Computed values

Task: estimate the HSE06 result for a (100) slab of Sc4CNO2 (space group I4/mmm, #139) (6.7 Å thick film).
Answer: near-Fermi-level density of states (DOS, window half-width ≈ 0.2 eV) 0.175 states/eV per atom